optB86b-vdW predicts that Hf4Te3Se (space group C2) (remark: doubtful: it includes the strain energy of another functional's geometry) has a formation energy of -0.77 eV/atom. AM05 predicts that MoPt (space group Amm2) (remark: doubtful: it includes the strain energy of another functional's geometry) has a formation energy of -0.28 eV/atom. PET-OMAD-S (machine-learned potential) gives HfAuAl (space group F-43m) a formation energy of -0.54 eV/atom. PBEsol predicts that B2PBi (space group R3m) has a formation energy of 0.42 eV/atom.